{"formula": "Cu₂ZnSiSe₂S₂", "sg": "C2", "case": "Cr-for-Cu substitution (Cr_Cu)", "xc": "the study of a defect (r²SCAN, against HSE06's band edges)", "defect formation energy at mid-gap under the most favorable growth conditions [eV]": 1.64}
{"formula": "Mg3BN3", "sg": "P63/mmc", "case": "interstitial Al", "xc": "the study of a defect (r²SCAN, against HSE06's band edges)", "defect formation energy at mid-gap under the most favorable growth conditions [eV]": 1.96, "energy to form the interstitial from its elemental reservoir at a mid-gap Fermi level [eV]": 1.00}
{"formula": "rock-salt aluminum nitride", "case": "Fe-for-Al substitution (Fe_Al)", "xc": "the study of a defect (r²SCAN, against HSE06's band edges)", "defect formation energy at mid-gap under the most favorable growth conditions [eV]": 1.16}
{"formula": "CuBe₂GaS₄", "sg": "I4̄2m", "case": "Zn-for-Ga substitution (Zn_Ga)", "xc": "the study of a defect (r²SCAN, against HSE06's band edges, with one trapped carrier's self-interaction removed)", "defect formation energy at mid-gap under the most favorable growth conditions [eV]": -0.39}
{"formula": "silver thioarsenate", "sg": "Pmn2₁", "case": "interstitial Ni atom (Niᵢ)", "xc": "the study of a defect (r²SCAN, against HSE06's band edges)", "defect formation energy at mid-gap under the most favorable growth conditions [eV]": 1.75, "energy to form the interstitial from its elemental reservoir at a mid-gap Fermi level [eV]": 0.50}
{"formula": "Lu2Mo3O12", "sg": "Pbcn", "case": "Cr on Lu's site", "xc": "the study of a defect (r²SCAN, against HSE06's band edges)", "defect formation energy at mid-gap under the most favorable growth conditions [eV]": 0.30}
{"formula": "In₃GaO₆", "sg": "Ia3̄", "case": "interstitial P atom (Pᵢ)", "xc": "the study of a defect (r²SCAN, against HSE06's band edges)", "defect formation energy at mid-gap under the most favorable growth conditions [eV]": 0.17, "energy to form the interstitial from its elemental reservoir at a mid-gap Fermi level [eV]": -1.23}
{"formula": "Ag₂CdSiSe₃S", "sg": "Cm", "case": "Zn-for-Si substitution (Zn_Si)", "xc": "the study of a defect (r²SCAN+rVV10, against HSE06's band edges)", "defect formation energy at mid-gap under the most favorable growth conditions [eV]": 1.16}
{"formula": "In4SnSe4", "sg": "Pa-3", "case": "interstitial Na", "xc": "the study of a defect (r²SCAN, against HSE06's band edges)", "defect formation energy at mid-gap under the most favorable growth conditions [eV]": 0.03, "energy to form the interstitial from its elemental reservoir at a mid-gap Fermi level [eV]": -1.37}
{"formula": "Zn₃BeO₄", "sg": "I4̄2m", "case": "Au-for-Zn substitution (Au_Zn)", "xc": "the study of a defect (r²SCAN, against HSE06's band edges)", "defect formation energy at mid-gap under the most favorable growth conditions [eV]": 2.41}
{"formula": "CuAl₃P₂Se₂", "sg": "P4̄m2", "case": "Al-on-Cu antisite defect (Al_Cu)", "xc": "the study of a defect (r²SCAN, against HSE06's band edges)", "defect formation energy at mid-gap under the most favorable growth conditions [eV]": 1.24}
{"formula": "TeSe", "sg": "P1", "case": "interstitial Pd atom (Pdᵢ)", "xc": "the study of a defect (r²SCAN+rVV10, against HSE06's band edges)", "defect formation energy at mid-gap under the most favorable growth conditions [eV]": 1.36, "energy to form the interstitial from its elemental reservoir at a mid-gap Fermi level [eV]": 0.36}
{"formula": "Cu₂MgSnTe₄", "sg": "I4̄2m", "case": "Cu self-interstitial (Cuᵢ)", "xc": "the study of a defect (r²SCAN+rVV10, against HSE06's band edges)", "defect formation energy at mid-gap under the most favorable growth conditions [eV]": 0.98, "energy to form the interstitial from its elemental reservoir at a mid-gap Fermi level [eV]": 0.98}
{"formula": "InGa3O6", "sg": "P-1", "case": "Sc on Ga's site", "xc": "the study of a defect (r²SCAN, against HSE06's band edges, with one trapped carrier's self-interaction removed)", "defect formation energy at mid-gap under the most favorable growth conditions [eV]": 0.11}
{"formula": "GaTaO4", "sg": "Pnc2", "case": "Cr on Ga's site", "xc": "the study of a defect (r²SCAN, against HSE06's band edges)", "defect formation energy at mid-gap under the most favorable growth conditions [eV]": -0.03}
{"formula": "cinnabar (mercury sulfide)", "sg": "P3₂21", "case": "Au-for-Hg substitution (Au_Hg)", "xc": "the study of a defect (r²SCAN+rVV10, against HSE06's band edges, with one trapped carrier's self-interaction removed)", "defect formation energy at mid-gap under the most favorable growth conditions [eV]": 0.53}
{"formula": "Ga₂BiP", "sg": "I4̄2d", "case": "Ge-for-P substitution (Ge_P)", "xc": "the study of a defect (r²SCAN, against HSE06's band edges)", "defect formation energy at mid-gap under the most favorable growth conditions [eV]": 0.11}
{"formula": "SiSeS", "sg": "P2₁/c", "case": "interstitial Sc atom (Scᵢ)", "xc": "the study of a defect (r²SCAN+rVV10, against HSE06's band edges)", "defect formation energy at mid-gap under the most favorable growth conditions [eV]": 3.01, "energy to form the interstitial from its elemental reservoir at a mid-gap Fermi level [eV]": -0.83}
{"formula": "disilicon dinitride oxide", "sg": "Cmc2₁", "case": "interstitial Mn atom (Mnᵢ)", "xc": "the study of a defect (r²SCAN, against HSE06's band edges)", "defect formation energy at mid-gap under the most favorable growth conditions [eV]": 2.81, "energy to form the interstitial from its elemental reservoir at a mid-gap Fermi level [eV]": 2.76}
{"formula": "MgZnSn₂As₄", "sg": "I4̄", "case": "interstitial Na atom (Naᵢ)", "xc": "the study of a defect (r²SCAN+rVV10, against HSE06's band edges)", "defect formation energy at mid-gap under the most favorable growth conditions [eV]": 0.96, "energy to form the interstitial from its elemental reservoir at a mid-gap Fermi level [eV]": -0.10}
{"formula": "NaBaSn", "sg": "Imm2", "case": "interstitial Ag", "xc": "the study of a defect (r²SCAN, against HSE06's band edges)", "defect formation energy at mid-gap under the most favorable growth conditions [eV]": 0.58, "energy to form the interstitial from its elemental reservoir at a mid-gap Fermi level [eV]": 0.49}
{"formula": "Ba5Sc6O14", "sg": "Cmc21", "case": "Na on Sc's site", "xc": "the study of a defect (r²SCAN, against HSE06's band edges)", "defect formation energy at mid-gap under the most favorable growth conditions [eV]": 0.95}
{"formula": "Ba₇SrTi₈O₂₄", "sg": "I4mm", "case": "interstitial F atom (Fᵢ)", "xc": "the study of a defect (r²SCAN, against HSE06's band edges)", "defect formation energy at mid-gap under the most favorable growth conditions [eV]": 2.82, "energy to form the interstitial from its elemental reservoir at a mid-gap Fermi level [eV]": -0.54}
{"formula": "PdGe64", "sg": "R-3m", "case": "interstitial Na", "xc": "the study of a defect (r²SCAN, against HSE06's band edges)", "defect formation energy at mid-gap under the most favorable growth conditions [eV]": 1.29, "energy to form the interstitial from its elemental reservoir at a mid-gap Fermi level [eV]": 0.77}
{"formula": "orthorhombic silicon diselenide", "sg": "Ibam", "case": "Cl-for-Se substitution (Cl_Se)", "xc": "the study of a defect (r²SCAN+rVV10, against HSE06's band edges)", "defect formation energy at mid-gap under the most favorable growth conditions [eV]": 1.56}
{"formula": "Hg₃SeS₂", "sg": "Cc", "case": "interstitial Mg atom (Mgᵢ)", "xc": "the study of a defect (r²SCAN+rVV10, against HSE06's band edges)", "defect formation energy at mid-gap under the most favorable growth conditions [eV]": 0.08, "energy to form the interstitial from its elemental reservoir at a mid-gap Fermi level [eV]": -2.84}
{"formula": "lanthanum dititanate", "sg": "P2₁", "case": "interstitial Br atom (Brᵢ)", "xc": "the study of a defect (r²SCAN, against HSE06's band edges)", "defect formation energy at mid-gap under the most favorable growth conditions [eV]": 5.21, "energy to form the interstitial from its elemental reservoir at a mid-gap Fermi level [eV]": 4.13}
{"formula": "ZrSi2O6", "sg": "C2/c", "case": "interstitial Mg", "xc": "the study of a defect (r²SCAN, against HSE06's band edges, with one trapped carrier's self-interaction removed)", "defect formation energy at mid-gap under the most favorable growth conditions [eV]": -0.70, "energy to form the interstitial from its elemental reservoir at a mid-gap Fermi level [eV]": -2.45}
{"formula": "Sc₂TeS₂", "sg": "Immm", "case": "interstitial K atom (Kᵢ)", "xc": "the study of a defect (r²SCAN+rVV10, against HSE06's band edges)", "defect formation energy at mid-gap under the most favorable growth conditions [eV]": 0.40, "energy to form the interstitial from its elemental reservoir at a mid-gap Fermi level [eV]": -1.67}
{"formula": "CuAu-ordered InGaSb₂", "case": "Si-for-Sb substitution (Si_Sb)", "xc": "the study of a defect (r²SCAN+rVV10, against HSE06's band edges)", "defect formation energy at mid-gap under the most favorable growth conditions [eV]": 0.45}
{"formula": "arsenic monosulfide", "sg": "Pbcn", "case": "interstitial Co atom (Coᵢ)", "xc": "the study of a defect (r²SCAN+rVV10, against HSE06's band edges)", "defect formation energy at mid-gap under the most favorable growth conditions [eV]": 1.81, "energy to form the interstitial from its elemental reservoir at a mid-gap Fermi level [eV]": 0.56}
{"formula": "GeAsSe", "sg": "Pnna", "case": "interstitial Ni atom (Niᵢ)", "xc": "the study of a defect (r²SCAN+rVV10, against HSE06's band edges)", "defect formation energy at mid-gap under the most favorable growth conditions [eV]": 1.60, "energy to form the interstitial from its elemental reservoir at a mid-gap Fermi level [eV]": 0.96}